DFT results

## Ru$_6$WTi$_5$ [Immm]
DFT (r2SCAN) results
ΔE$_f$: -0.7 eV atom⁻¹

## Pb$_3$Mn$_4$Sc$_4$Si [I4mm]
hybrid DFT (HSE06) results
ΔE$_f$: -0.4 eV atom⁻¹

## Ti$_2$C [P$\bar{3}$m1]
hybrid DFT (HSE06) results
remark: doubtful: it includes the strain energy of another functional's geometry
ΔE$_f$: -0.7 eV atom⁻¹

## ordered SrTa$_{0.5}$Nb$_{0.5}$O$_3$ [Fm$\bar{3}$m]
DFT (LDA) results
ΔE$_f$: -3.2 eV atom⁻¹

## CeCs$_2$I$_3$Br$_3$ [P1]
DFT (r2SCAN) results
ΔE$_f$: -1.9 eV atom⁻¹

## Pt$_2$ScLaO$_8$ [P$\bar{1}$]
DFT (r2SCAN) results
ΔE$_f$: -1.6 eV atom⁻¹

## MgBa$_2$S$_2$I$_2$ [I4/mmm]
DFT (r2SCAN) results
ΔE$_f$: -2.2 eV atom⁻¹

## Ga$_3$B$_2$P$_3$Sb$_2$ [R3m]
DFT-PBEsol results
ΔE$_f$: 0.0 eV atom⁻¹

## Ti6Cu4In3Pb3 [Amm2]
PET-OMat-S (machine-learned potential) results
ΔE$_f$: 0.0 eV atom⁻¹

## AlCuPt$_2$ [I4/mmm]
MACE-MPA-0 (machine-learned potential) results
ΔE$_f$: -0.7 eV atom⁻¹

## Ag$_5$Cu$_3$Pd [Imm2]
r2SCAN+rVV10 results
remark: doubtful: it includes the strain energy of another functional's geometry
ΔE$_f$: 0.0 eV atom⁻¹

## SnBi2As2S7 [Cm]
DFT-PBEsol results
ΔE$_f$: -0.3 eV atom⁻¹

## GaNiHf [P$\bar{6}$2m]
MS-B86bl results
remark: doubtful: it includes the strain energy of another functional's geometry
ΔE$_f$: -0.7 eV atom⁻¹

## NiMoSi [Pnma]
DFT (r2SCAN) results
ΔE$_f$: -0.5 eV atom⁻¹

## ScCa$_2$SbO$_6$ [Fm$\bar{3}$m]
r2SCAN-L results
ΔE$_f$: -2.8 eV atom⁻¹

## cinnabar-type HgO
hybrid DFT (HSE06) results
remark: doubtful: it includes the strain energy of another functional's geometry
ΔE$_f$: -0.2 eV atom⁻¹
lab value: formation enthalpy -89.54 kJ/mol (red hexagonal)

## SnMg$_3$SSe$_3$ [Cm]
DFT-PBEsol results
ΔE$_f$: -1.1 eV atom⁻¹

## GaAgO$_2$ [Pna2$_1$]
hybrid DFT (HSE06) results
ΔE$_f$: -1.2 eV atom⁻¹

## ZnLiRbTeS [C222$_1$]
MACE-MPA-0 (machine-learned potential) results
ΔE$_f$: -1.0 eV atom⁻¹

## ordered Sr$_{0.5}$Ca$_{0.5}$Si$_{0.25}$Ge$_{0.75}$N [Pm]
N12 results
ΔE$_f$: -0.5 eV atom⁻¹

## SnSi$_4$Ge$_4$C [Cm]
MACE-MPA-0 (machine-learned potential) results
ΔE$_f$: 0.2 eV atom⁻¹

## YbCs$_2$Cl$_4$ [I4/mmm]
PET-OMat-S (machine-learned potential) results
ΔE$_f$: -2.1 eV atom⁻¹

## Al$_2$Pt$_7$CaSr$_2$ [R$\bar{3}$m]
BEEF-vdW results
ΔE$_f$: -1.0 eV atom⁻¹

## Ta$_{15}$PbBaO$_{32}$ [R3]
LAK results
remark: doubtful: it includes the strain energy of another functional's geometry
ΔE$_f$: -3.0 eV atom⁻¹

## Ni2In-type AlZr$_2$
r2SCAN-L results
ΔE$_f$: -0.4 eV atom⁻¹

## KNa2Sb [Fm-3m]
hybrid DFT (HSE06) results
remark: doubtful: it includes the strain energy of another functional's geometry
ΔE$_f$: -0.5 eV atom⁻¹

## Zr$_2$HfSiC$_4$ [P3m1]
vdW-DF2 results
remark: doubtful: it includes the strain energy of another functional's geometry
ΔE$_f$: -0.3 eV atom⁻¹

## La4PtPd3 [Pmm2]
AM05 results
remark: doubtful: it includes the strain energy of another functional's geometry
ΔE$_f$: -0.8 eV atom⁻¹

## tetragonal Zn$_3$P$_2$
BEEF-vdW results
remark: doubtful: it includes the strain energy of another functional's geometry
ΔE$_f$: -0.2 eV atom⁻¹
lab value: formation enthalpy -38 kcal/mol, or -0.33 eV/atom (298 K)

## PtSn$_2$S$_6$ [C2/m]
MACE-MPA-0+D3(BJ) (machine-learned potential) results
ΔE$_f$: -0.5 eV atom⁻¹

## In$_3$AgAu$_2$Y$_2$Ca [Imm2]
r2SCAN+SOC results
ΔE$_f$: -0.8 eV atom⁻¹

## Lu$_2$ScLaS$_6$ [Pmn2$_1$]
DFT (r2SCAN) results
ΔE$_f$: -2.3 eV atom⁻¹